Simulation summary

With r2SCAN+SOC, we obtain for electrons as charge carriers in Na$_{2}$HPO$_{4}$·H$_{2}$O in P$\bar{1}$ a maximum power factor per unit relaxation time (PF/τ) at 300 K of 3.0 ×10¹⁰ W/(m K² s), a maximum power factor per unit relaxation time (PF/τ) at 600 K of 8.3 ×10¹⁰ W/(m K² s) and a maximum power factor per unit relaxation time (PF/τ) at 900 K of 15 ×10¹⁰ W/(m K² s). With r2SCAN+SOC, we obtain for electrons as charge carriers in chalcopyrite copper aluminium diselenide in I$\bar{4}$2d a maximum power factor per unit relaxation time (PF/τ) at 300 K of 1.6 ×10¹⁰ W/(m K² s), a maximum power factor per unit relaxation time (PF/τ) at 600 K of 4.4 ×10¹⁰ W/(m K² s) and a maximum power factor per unit relaxation time (PF/τ) at 900 K of 13 ×10¹⁰ W/(m K² s). Calculations on electrons as charge carriers in Ag$_{3}$Sn$_{2}$Ge$_{3}$P$_{6}$ in I$\bar{4}$3m with r2SCAN+SOC (remark: The undoped crystal's own electrons and holes change the coefficient by 10 μV/K or more up to 10¹⁸ per cm³ at 300 K, up to 10¹⁹ at 600 K and up to 10²⁰ at 900 K, and the second set's often at heavier doping and lower temperature too. Those values hang on the gap, and on giving electrons and holes the same relaxation time. r2SCAN usually makes a gap too narrow. HSE06 gives these bands a gap of 0.49 eV) yield a maximum power factor per unit relaxation time (PF/τ) at 300 K of 10 ×10¹⁰ W/(m K² s), a maximum power factor per unit relaxation time (PF/τ) at 600 K of 27 ×10¹⁰ W/(m K² s) and a maximum power factor per unit relaxation time (PF/τ) at 900 K of 43 ×10¹⁰ W/(m K² s). Calculations on electrons as charge carriers in BiMgO(AsO$_{4}$) in P$\bar{1}$ with HSE06+SOC yield a maximum power factor per unit relaxation time (PF/τ) at 300 K of 13 ×10¹⁰ W/(m K² s), a maximum power factor per unit relaxation time (PF/τ) at 600 K of 24 ×10¹⁰ W/(m K² s) and a maximum power factor per unit relaxation time (PF/τ) at 900 K of 27 ×10¹⁰ W/(m K² s). With HSE06+SOC, we obtain for holes in matlockite lead fluorochloride a maximum power factor per unit relaxation time (PF/τ) at 300 K of 31 ×10¹⁰ W/(m K² s), a maximum power factor per unit relaxation time (PF/τ) at 600 K of 56 ×10¹⁰ W/(m K² s) and a maximum power factor per unit relaxation time (PF/τ) at 900 K of 73 ×10¹⁰ W/(m K² s). With HSE06+SOC, we obtain for electrons as charge carriers in Mg$_{5}$Te$_{4}$S in I$\bar{4}$m2 a maximum power factor divided by relaxation time at 600 K with a Seebeck coefficient magnitude of at least 100 μV/K of 4.7 ×10¹⁰ W/(m K² s) and a maximum power factor divided by relaxation time at 900 K with a Seebeck coefficient magnitude of at least 100 μV/K of 8.1 ×10¹⁰ W/(m K² s). With HSE06+SOC, we obtain for electrons as charge carriers in Ba$_{2}$CaB$_{6}$O$_{12}$ in R$\bar{3}$ a maximum power factor per unit relaxation time (PF/τ) at 300 K of 3.2 ×10¹⁰ W/(m K² s), a maximum power factor per unit relaxation time (PF/τ) at 600 K of 8.7 ×10¹⁰ W/(m K² s) and a maximum power factor per unit relaxation time (PF/τ) at 900 K of 15 ×10¹⁰ W/(m K² s). With HSE06+SOC, we obtain for electrons as charge carriers in Pt$_{2}$SeS in P$\bar{4}$m2 a maximum power factor divided by relaxation time at 300 K with a Seebeck coefficient magnitude of at least 100 μV/K of 11 ×10¹⁰ W/(m K² s). With HSE06 hybrid DFT, we obtain for holes in double perovskite Cs$_{2}$NaHoCl$_{6}$ a maximum power factor per unit relaxation time (PF/τ) at 300 K of 28 ×10¹⁰ W/(m K² s), a maximum power factor per unit relaxation time (PF/τ) at 600 K of 44 ×10¹⁰ W/(m K² s) and a maximum power factor per unit relaxation time (PF/τ) at 900 K of 52 ×10¹⁰ W/(m K² s). Calculations on holes in tin(II) phosphite in Cc with r2SCAN+SOC yield a maximum power factor per unit relaxation time (PF/τ) at 300 K of 7.8 ×10¹⁰ W/(m K² s), a maximum power factor per unit relaxation time (PF/τ) at 600 K of 18 ×10¹⁰ W/(m K² s) and a maximum power factor per unit relaxation time (PF/τ) at 900 K of 26 ×10¹⁰ W/(m K² s). With HSE06+SOC, we obtain for electrons as charge carriers in CsLi$_{2}$(OH)$_{3}$ in P2$_{1}$/m a maximum power factor per unit relaxation time (PF/τ) at 300 K of 2.9 ×10¹⁰ W/(m K² s), a maximum power factor per unit relaxation time (PF/τ) at 600 K of 8.1 ×10¹⁰ W/(m K² s) and a maximum power factor per unit relaxation time (PF/τ) at 900 K of 14 ×10¹⁰ W/(m K² s). With r2SCAN+SOC, we obtain for holes in Ba3TiS5 in I4/mcm a maximum power factor per unit relaxation time (PF/τ) at 300 K of 9.9 ×10¹⁰ W/(m K² s), a maximum power factor per unit relaxation time (PF/τ) at 600 K of 24 ×10¹⁰ W/(m K² s) and a maximum power factor per unit relaxation time (PF/τ) at 900 K of 31 ×10¹⁰ W/(m K² s).